At the hybrid DFT (HSE06) level, the (001) surface of FeSeS [P213] (11.0 Å film) shows a calculated smallest direct gap of 2.690 eV.